Q: What does r2SCAN give for WCu₃ in #59 (at the lattice parameters of TiCu₃)?
A: The reflectance at 589 nm is 53.24 %, the refractive index at 589 nm is 3.601, the extinction coefficient at 589 nm is 3.104, the refractive index at 193 nm is 1.304 and the extinction coefficient at 193 nm is 1.937.

Q: What does HSE06 give for ordered Cd₀.₈Zn₀.₂O in #160?
A: The reflectance at 589 nm is 15.66 %, the refractive index at 589 nm is 2.118, the extinction coefficient at 589 nm is 0.569, the refractive index at 193 nm is 1.851 and the extinction coefficient at 193 nm is 0.539.

Task: estimate the PBEsol result for GaAlNAs in Pmm2.
Answer: reflectance at 589 nm 25.30 %, refractive index at 589 nm 2.954, extinction coefficient at 589 nm 0.430, refractive index at 193 nm 1.853 and extinction coefficient at 193 nm 2.477

Q: What does r²SCAN+rVV10 give for ordered Cd₀.₅Mg₀.₅Se in #59?
A: The reflectance at 589 nm is 25.10 %, the refractive index at 589 nm is 2.941, the refractive index at 193 nm is 1.879 and the extinction coefficient at 193 nm is 1.734.

Q: What does LAK give for ordered TiP₀.₅Sb₀.₅ in #194 (+2% uniaxial strain parallel to [11-20])?
A: The reflectance at 589 nm is 42.88 %, the refractive index at 589 nm is 3.326, the extinction coefficient at 589 nm is 2.139, the refractive index at 193 nm is 1.688 and the extinction coefficient at 193 nm is 2.331.

Task: estimate the AM05 result for Ta₂MoWCo₈ in #115.
Answer: reflectance at 589 nm 59.75 %, refractive index at 589 nm 2.716, extinction coefficient at 589 nm 3.631, refractive index at 193 nm 1.164 and extinction coefficient at 193 nm 2.557

Task: estimate the r2SCAN result for Cr₄Mo₃ in #12.
Answer: reflectance at 589 nm 64.44 %, refractive index at 589 nm 4.251 and refractive index at 193 nm 0.805

Task: estimate the HSE06+BSE result for InGa₄AlN₆ in #143 (-1.5% uniaxial strain parallel to [0001]).
Answer: reflectance at 589 nm 18.06 % and refractive index at 589 nm 2.478